First-principles data

At the r2SCAN on HSE06 geometries level, the silver-aluminum pair (Ag_Zn–Al_Zn) in wurtzite ZnO in No. 186 (charge +1, spin 1/2, about C1 symmetry, nucleus: O with 3 Zn at 1.97 to 1.99 Å and 1 Ag at 2.12 Å, 2.12 Å from the atom with the most spin) (remark: in a test radical the isotropic part was over 25% off the all-electron value) shows an a_iso(¹⁷O) of -52.5 MHz and an electron–nuclear dipolar coupling constant T for ¹⁷O (A∥ = A_iso + 2T) of -37.5 MHz.